Q: What does optB88-vdW//rev-vdW-DF2 give for an adsorbed layer of oxygen atoms on the Si termination of C49-TiSi2(021) (lattice constants a < c < b) (supercell area of 1.36 nm²) (remark: not checked against measurements)?
A: The adsorbate formation energy averaged over the layer, 0.7 nm⁻², with the chemical potential set by O2(g) is -3.84 eV, the adsorbate formation energy averaged over the layer, 2.2 nm⁻², with the chemical potential set by O2(g) is -3.81 eV and the adsorbate formation energy averaged over the layer, 3.7 nm⁻², with the chemical potential set by O2(g) is -3.79 eV.